Computed values

Q: What does rev-vdW-DF2 give for HfZrGe2 (Pm) (remark: doubtful: it includes the strain energy of another functional's geometry)?
A: The mixing energy relative to ZrGe and HfGe in the Cmcm structure is -0.018 meV/atom.